| Formula | Case | Functional | Remark | Result |
|---|---|---|---|---|
| (101) surface of α-cristobalite SiO₂ with 4.9 Q³ silanols/nm² | band of the O-H stretch of OH bonded to Hf (the 2nd highest in wavenumber of 3 such; one mode per cell) at the reacting site before the step Hf-O-H* + GaMe3 → Hf-O-GaMe2* + CH4 (earlier: HfCl4 binds at O-H and loses Cl as HCl, then H2O replaces the grafted group's Cl with OH, releasing HCl (three times)), lateral cell size 1.6 nm² | DFT (PBEsol) | not checked against measurements | I_IR per cell (E ⊥ surface) 0.8 km/mol |
| Si(110) with adsorbed H covering the rest of the surface | band of the Si-H stretch of SiH bonded to three Si (one mode per cell) beside the reacting site before the step SiH3CH3(g) → SiH2CH3* + H* (at two bonded surface atoms (bare Si and bare Si)), lateral cell size 1.3 nm² | DFT (PBEsol) | not checked against measurements; rough, from few k-points | sum of the two in-plane components of the infrared intensity per cell 54 km/mol |
| amorphous HfO2 with 6.7 OH per nm² | band of the O-H stretch of weakly hydrogen-bonded OH bonded to two Hf (the lower in wavenumber of 2 such; one mode per cell) at the reacting site before the step O-HfCl3* + H2O → O-HfCl2(OH)* + HCl (earlier: HfCl4 binds at O-H and loses Cl as HCl), 1.2 nm² cell | r2SCAN+rVV10 | not checked against measurements; one small patch, and a learned potential made the glass | I_IR per cell (E ⊥ surface) 79 km/mol |
| clean Mo(110) surface | band of the symmetric Mo-C stretch of CH3 bonded to three Mo (one mode per cell) at the reacting site after the step InMe3 → InMe2* + Me*, lateral cell size 1.1 nm² | DFT (PBEsol) | not checked against measurements; the product may have lower forms | I_IR per cell (E ⊥ surface) 0.1 km/mol |
| amorphous InGaZnO₄ slab bearing 6.9 OH per square nanometer of surface | band of the rock of CH3 bonded to C (mixed with the C-C stretch of CH3 bonded to C; the lower in wavenumber of 2 such; one mode per cell) at the reacting site before the step O-H* + O-SiH2(NEt2)* → (O)2SiH2* + HNEt2 (earlier: SiH2(NEt2)2 binds at O-H and loses NEt2 as HNEt2), lateral cell size 1.2 nm² | r2SCAN+rVV10 | not checked against measurements; one small patch, and a learned potential made the glass | I_IR per cell (E ⊥ surface) 0.3 km/mol |
| adsorbate-free α-Al₂O₃(0001) | band of the Mo-O stretch of O bonded to two Al and Mo (mixed with the Al-O stretch of O bonded to two Al and Mo; one mode per cell) at the reacting site after the step MoCl5 → MoCl4* + Cl*, lateral cell size 1.4 nm² | r2SCAN+rVV10 | not checked against measurements; the product may have lower forms | I_IR per cell (E ⊥ surface) 100 km/mol |
| β-Si₃N₄(0001) with 6.0 NH₂/nm² and 6.0 NH/nm² | band of the scissor of NH2 bonded to Hf and Si (mixed with the scissor of NH2 bonded to Hf; 3 modes per cell) at the reacting site before the step N-HfCl(NH2)2* + NH3 → N-Hf(NH2)3* + HCl (earlier: HfCl4 binds at N-H and loses Cl as HCl, then NH3 replaces the grafted group's Cl with NH2, releasing HCl (twice)), lateral cell size 1.5 nm² | r2SCAN+rVV10 | not checked against measurements | I_IR per cell (E ⊥ surface) 20 km/mol |
| Ru(0001) surface with a (2×2) overlayer of O in hcp hollows at 0.25 ML coverage | band of the rock of CH3 bonded to Ru (the lower in wavenumber of 2 such; one mode per cell) at the reacting site after the step InMe3 → InMe2* + Me*, lateral cell size 1.0 nm² | rev-vdW-DF2 | not checked against measurements; the product may have lower forms | I_IR per cell (E ⊥ surface) 1.4 km/mol |
| clean Ir(111) surface | band of the bend of IrH bonded to 9 Ir (the higher in wavenumber of 2 such; one mode per cell) at the reacting site before the step Et* + H* → C2H6 (earlier: C2H6 dissociates at a bond to H), lateral cell size 1.0 nm² | rev-vdW-DF2 | not checked against measurements | I_IR per cell (E ⊥ surface) 0.0 km/mol |